Calculated properties

When orthorhombic Na₅FeCl₈ (Cmmm) is calculated with r2SCAN+U+rVV10, the E_above_hull is 9 meV/atom and the ρ is 2.26 g/cc.

When orthorhombic lithium trisilicate (Pbcm) is calculated with HSE06, the computed minimum direct energy gap is 7.25 eV and the computed band gap including spin-orbit coupling is 7.19 eV.

When monoclinic SnTe₂Se₆ (C2/m) is calculated with r2SCAN+rVV10 shifted to the HSE06 gap, the n at 589 nm along the indicatrix axis 24° from the crystallographic c axis is 4.17, the b-axis refractive index at 589 nm is 4.99 and the refractive index at 589 nm in a direction 36° from the a axis is 5.12.

When monoclinic C₄H₂₁NO₆ (P2₁/m) is calculated with r2SCAN+rVV10, the B/G is 2.21, the longitudinal sound velocity is 4.52 km/s, the shear-wave speed cs is 2.40 km/s, the vm is 2.68 km/s, the Debye temperature (ΘD) is 408 K and the minimum lattice thermal conductivity is 1.3 W m⁻¹ K⁻¹.

When orthorhombic HfPtZn (Cmcm) is calculated with r²SCAN, the bulk modulus B is 172 GPa.

When tetragonal Ba₂CuAu₃Ge₄ (P4̄m2) is calculated with r²SCAN (remark: metallic, and in good metals electrons carry most of the heat), the B/G is 2.41, the longitudinal sound velocity is 3.55 km/s, the shear-wave speed cs is 1.83 km/s, the vm is 2.05 km/s, the Debye temperature (ΘD) is 218 K and the minimum lattice thermal conductivity is 0.51 W m⁻¹ K⁻¹.

We ran r²SCAN on orthorhombic CoRh₄Pt₅ (Pmmm) and found that its Drude plasma frequency is 4.26 eV, its rms band velocity at the Fermi level is 2.64 ×10⁵ m/s, its resistivity–mean free path product (ρλ) is 8.27 ×10⁻¹⁶ Ω m², its minimum plasma frequency is 2.87 eV, its maximum Drude plasma frequency is 5.80 eV and its ρ × λ (best axis) is 4.85 ×10⁻¹⁶ Ω m².

When monoclinic Y₃Ag₄MnS₈ (C2/m) is calculated with r²SCAN, the single-crystal elastic constant C46 is 7.8 GPa.

When tetragonal Lu₅Ir₄Ge₁₀ (P4/mbm) is calculated with r²SCAN, the formation enthalpy is -0.77 eV atom⁻¹.

When Mg8Pt2Ag (Imm2) is calculated with r²SCAN, the average Bader charge of Mg is 1.46 e, the average Bader charge of Pt is -4.21 e and the average Bader charge of Ag is -3.27 e.

When Ti2Ge (Pnma) is calculated with r²SCAN, the bulk modulus B is 130 GPa.

We ran r2SCAN+rVV10 on tetragonal BaGeF₄ (P4/nmm) and found that its V/N is 15.4 A^3/atom.

We ran r2SCAN+rVV10 on monoclinic Na₃TlIn₂Br₆ (C2/m) and found that its effective electron mass at 19° to the [101̄] direction is 0.48 m0, its effective mass of electrons along the crystallographic b axis is 0.62 m0 and its effective electron mass at 23° to the [101] direction is 0.63 m0.

We ran r²SCAN on orthorhombic Ba₂SrTi₃O₉ (Cmm2) and found that its energy separation ΔE to the next valence band is 0.13 eV.

We ran r2SCAN+rVV10 on C16H14F3N3O3 (P-1) and found that its formation enthalpy is -0.38 eV atom⁻¹.

We ran r2SCAN+U+rVV10 on RbTlFeBr4 (P21) and found that its spacing between the uppermost valence band and the next one of like spin is 0.48 eV.

We ran r²SCAN on Ti2CuAu (P4mm) and found that its worst-axis ρ0λ is 24.1 ×10⁻¹⁶ Ω m².

We ran r²SCAN on monoclinic KH₃PO₃F (P2₁/c) and found that its CBM effective mass is 2.20 m0.

We ran r²SCAN on Zn2Ga2Al3 (P-1) and found that its imaginary part of the dielectric constant due to interband transitions at 0.5 eV is 113, its imaginary part of the dielectric constant due to interband transitions at 0.75 eV is 75, its imaginary part of the dielectric constant due to interband transitions at 1 eV is 64, its imaginary part of the dielectric constant due to interband transitions at 1.25 eV is 47, its imaginary part of the dielectric constant due to interband transitions at 1.5 eV is 36 and its imaginary part of the dielectric constant due to interband transitions at 2 eV is 28.

When Y3Al2Sn2 (Immm) is calculated with r²SCAN, the V/N is 25.4 A^3/atom.

We ran r²SCAN on tetragonal Y₄AgZn₃ (P4/mmm) and found that its mean Bader atomic volume of yttrium is 17.5 Å³, its mean Bader atomic volume of silver is 30.3 Å³ and its mean Bader atomic volume of zinc is 27.7 Å³.

When C6H4I2N2O2 (P21/c) is calculated with r2SCAN+rVV10, the occupation n_2p per C atom is 2.6, the mean energy of the filled carbon 2p states measured from the valence band edge is -5.18 eV, the occupation n_1s per H atom is 0.6, the mean energy of the filled hydrogen 1s states measured from the valence band edge is -6.73 eV, the occupation n_2p per O atom is 4.3 and the mean energy of the filled oxygen 2p states measured from the valence band edge is -4.91 eV.

When K2AgIrBr6 (R-3) is calculated with r2SCAN+rVV10, the energy separation ΔE to the next valence band is 0.08 eV.

We ran r²SCAN on hexagonal Rb₂ThSi₃O₉ (P6₃/m) and found that its linear pressure coefficient of Eg is 70.0 meV/GPa, its computed band-gap deformation potential dE_g/d ln V is -3.86 eV and its modulus of hydrostatic compression is 55.1 GPa.

When monoclinic MgAtBr (C2/m) is calculated with r2SCAN+rVV10, the m*e (∥ layers) is 0.22 m0, the electron effective mass for density of states calculations is 0.22 m0, the Nc at 300 K is 2.6e+18 per cm³, the energy separation between the two lowest conduction bands is 0.63 eV, the mh* is 0.76 m0 and the effective hole mass in the layer plane is 0.52 m0.

When orthorhombic Nb₂WAu (Cmmm) is calculated with r²SCAN (remark: metallic, and in good metals electrons carry most of the heat), the B/G is 3.66, the longitudinal sound velocity is 4.59 km/s, the shear-wave speed cs is 2.05 km/s, the vm is 2.32 km/s, the Debye temperature (ΘD) is 268 K and the minimum lattice thermal conductivity is 0.73 W m⁻¹ K⁻¹.

When triclinic PdAu₃Zn₈ (P1) is calculated with r²SCAN, the Drude plasma frequency is 5.38 eV, the rms band velocity at the Fermi level is 8.43 ×10⁵ m/s, the resistivity–mean free path product (ρλ) is 15.5 ×10⁻¹⁶ Ω m², the minimum plasma frequency is 5.06 eV, the maximum Drude plasma frequency is 5.75 eV and the ρ × λ (best axis) is 14.3 ×10⁻¹⁶ Ω m².

We ran r2SCAN+rVV10 shifted to the HSE06 gap on monoclinic MgIn₂Te₂Se₂ (C2) and found that its RI at 589 nm (close to the ab-plane normal) is 2.95, its b-axis refractive index at 589 nm is 2.96 and its refractive index at 589 nm in a direction 6° from the a axis is 3.14.

When monoclinic Rb₂KTl₃Br₆ (C2/m) is calculated with r2SCAN+rVV10, the effective electron mass at 20° to the [101̄] direction is 0.69 m0 and the electron effective mass perpendicular to that direction is 0.39 m0.

When trigonal Cs₃KCa₂F₉ (P3̄m1) is calculated with r²SCAN, the total magnetic moment per atom is 0.07 μ_B/atom.

When monoclinic Ir₂ZnAl₈ (C2/m) is calculated with r²SCAN, the single-crystal elastic constant C46 is -5.8 GPa.

When orthorhombic CoNi₂ (Cmcm) is calculated with r²SCAN, the density of states at the Fermi level is 0.88 per eV per atom.